Calculated properties

We ran PET-MAD-S 1.6 (machine-learned potential) on SrNiO3 (strontium nickelate) (P63mc) and found that its lowest optical phonon at the zone centre (negative if imaginary) is 62.34 cm⁻¹.
We ran r2SCAN meta-GGA on Si4Ge3Sn (Pm) and found that its lowest optical phonon at the zone centre (negative if imaginary) is 55.32 cm⁻¹.
When Cs2SeI4 (I4/mmm) is calculated with r²SCAN+D4, the lowest optical phonon at the zone centre (negative if imaginary) is 13.27 cm⁻¹, the mean electronic relative permittivity is 3.691 and the long-wavelength refractive index (mean over directions) is 1.921.
We ran DFT (PBEsol) on hexagonal molybdenum phosphide (+1.5% biaxial strain in the (11-20) plane) and found that its lowest optical phonon at the zone centre (negative if imaginary) is 394.0 cm⁻¹.
When wurtzite-derived zinc silicon nitride (+1.8% shear strain between [001] and [100]) is calculated with r2SCAN meta-GGA, the lowest optical phonon at the zone centre (negative if imaginary) is 145.1 cm⁻¹, the mean electronic relative permittivity is 4.795 and the long-wavelength refractive index (mean over directions) is 2.190. Experimentally, ZnSiN2 (Pna21) has a refractive index of 2.179 (film, at 676.4 nm, in the basal plane, TE min guided mode, assumed to be n_x).
We ran r2SCAN meta-GGA on Hg2SiS4 (I-42m) and found that its lowest optical phonon at the zone centre (negative if imaginary) is 26.74 cm⁻¹, its mean electronic relative permittivity is 6.416 and its long-wavelength refractive index (mean over directions) is 2.533.
When In2AlPAs2 (Cm) is calculated with r2SCAN meta-GGA, the lowest optical phonon at the zone centre (negative if imaginary) is 63.48 cm⁻¹.
We ran DFT (PBEsol) on Al2GaInSb4 (P-4m2) (at 2 GPa) and found that its lowest optical phonon at the zone centre (negative if imaginary) is 34.46 cm⁻¹, its mean lattice thermal conductivity at 300 K is 12.37 W/(m K), its lattice thermal conductivity across the c axis at 300 K is 13.51 W/(m K), its lattice thermal conductivity along the c axis at 300 K is 10.09 W/(m K) and its mean lattice thermal conductivity at 300 K with a single isotope of each element is 12.48 W/(m K).
We ran PET-MAD-S 1.6 (machine-learned potential) on Nb4TaN5 (P-6m2) and found that its lowest optical phonon at the zone centre (negative if imaginary) is 95.73 cm⁻¹.
When PbAuLa (P63mc) is calculated with HSE06 hybrid DFT, the lowest optical phonon at the zone centre (negative if imaginary) is 55.56 cm⁻¹.
We ran DFT (PBEsol) on La2Ag2O5 (C2/m) (-1.5% biaxial strain in the (100) plane) and found that its lowest optical phonon at the zone centre (negative if imaginary) is 66.75 cm⁻¹.
We ran PET-OMat-S (machine-learned potential) on TaWPt6 (P-6m2) and found that its lowest optical phonon at the zone centre (negative if imaginary) is 63.36 cm⁻¹.
When Ni2STe (P-4m2) (on the lattice of Cu2STe) is calculated with HSE06 hybrid DFT, the lowest optical phonon at the zone centre (negative if imaginary) is 47.57 cm⁻¹.
When Cd2MgS3 (Immm) is calculated with r2SCAN meta-GGA, the lowest optical phonon at the zone centre (negative if imaginary) is 81.99 cm⁻¹, the mean lattice thermal conductivity at 300 K is 3.019 W/(m K) and the mean lattice thermal conductivity at 300 K with a single isotope of each element is 3.032 W/(m K).
We ran r2SCAN meta-GGA on MoMgN2 (P63/mmc) (-1% uniaxial strain along [0001]) and found that its lowest optical phonon at the zone centre (negative if imaginary) is 128.0 cm⁻¹, its mean lattice thermal conductivity at 300 K is 56.72 W/(m K), its lattice thermal conductivity across the c axis at 300 K is 68.37 W/(m K), its lattice thermal conductivity along the c axis at 300 K is 33.40 W/(m K) and its mean lattice thermal conductivity at 300 K with a single isotope of each element is 70.09 W/(m K).
When ZnHg2MgTe4 (Pmm2) (on the lattice of CdHg2ZnTe4) is calculated with r2SCAN meta-GGA, the lowest optical phonon at the zone centre (negative if imaginary) is 23.43 cm⁻¹.
When CaBaOS (P63mc) is calculated with DFT (PBEsol), the lowest optical phonon at the zone centre (negative if imaginary) is 49.34 cm⁻¹, the mean electronic relative permittivity is 4.056, the long-wavelength refractive index (mean over directions) is 2.014 and the birefringence (extraordinary less ordinary index) is -0.011.
When Cu8Mn (I4/mmm) is calculated with MACE-MPA-0 (machine-learned potential) (remark: not the ground state), the lowest optical phonon at the zone centre (negative if imaginary) is 130.8 cm⁻¹.
We ran r2SCAN meta-GGA on wurtzite cadmium sulphide (P63mc) (-2% uniaxial strain along [0001]) and found that its lowest optical phonon at the zone centre (negative if imaginary) is 41.92 cm⁻¹, its mean electronic relative permittivity is 5.397 and its long-wavelength refractive index (mean over directions) is 2.323. In experiments on unstrained CdS (P63mc), the electronic permittivity is 5.26 and the refractive index is 2.6 (at 530 nm).
When KSiO2H (Cmcm) is calculated with r2SCAN meta-GGA, the lowest optical phonon at the zone centre (negative if imaginary) is 16.59 cm⁻¹, the mean electronic relative permittivity is 1.927 and the long-wavelength refractive index (mean over directions) is 1.388.
We ran PET-OMAD-S (machine-learned potential) on Y2C3N6 (C2/m) (-4.5% biaxial strain in the (001) plane, other dimensions held) and found that its lowest optical phonon at the zone centre (negative if imaginary) is 113.4 cm⁻¹.
When Mo9W2Nb (Immm) (-1.5% biaxial strain in the (010) plane) is calculated with DFT (PBEsol), the lowest optical phonon at the zone centre (negative if imaginary) is 137.9 cm⁻¹.
We ran GFN1-xTB (tight binding) on B2PAs (P-4m2) (-0.75% biaxial strain in the (100) plane) and found that its lowest optical phonon at the zone centre (negative if imaginary) is 217.3 cm⁻¹.
We ran r²SCAN+D4 on AgCsI2 (P4/nmm) and found that its lowest optical phonon at the zone centre (negative if imaginary) is 19.83 cm⁻¹, its mean electronic relative permittivity is 3.743 and its long-wavelength refractive index (mean over directions) is 1.935.
We ran MACE-MPA-0 (machine-learned potential) on CuNa2AsSe4 (I-42m) (on the lattice of Na2CuAsS4) and found that its lowest optical phonon at the zone centre (negative if imaginary) is 37.21 cm⁻¹.
When Ir2VTaO8 (Immm) (+0.5% biaxial strain in the (001) plane) is calculated with r2SCAN meta-GGA, the lowest optical phonon at the zone centre (negative if imaginary) is 70.78 cm⁻¹.
We ran DFT (PBEsol) on Sn2ZnBeAs4 (I-4) and found that its lowest optical phonon at the zone centre (negative if imaginary) is 67.67 cm⁻¹.
We ran SevenNet-0 (machine-learned potential) on Pb3O4 (Pbam) and found that its lowest optical phonon at the zone centre (negative if imaginary) is 32.63 cm⁻¹.
When NaBC (P63/mmc) (+3% biaxial strain in the (0001) plane) is calculated with r2SCAN meta-GGA, the lowest optical phonon at the zone centre (negative if imaginary) is 159.4 cm⁻¹, the mean electronic relative permittivity is 8.050 and the long-wavelength refractive index (mean over directions) is 2.837.
When Cu3Au-type LiAu3 is calculated with r2SCAN meta-GGA, the lowest optical phonon at the zone centre (negative if imaginary) is 84.76 cm⁻¹, the electron-phonon coupling constant λ is 0.293 and the electrons' mean free path at 300 K is 18.14 nm.
When Cr3Ge (Pm-3n) (-4.5% biaxial strain in the (111) plane) is calculated with HSE06 hybrid DFT, the lowest optical phonon at the zone centre (negative if imaginary) is 167.7 cm⁻¹.
When GaIr2Mo (P4/mmm) is calculated with PET-OMat-S (machine-learned potential), the lowest optical phonon at the zone centre (negative if imaginary) is 95.12 cm⁻¹.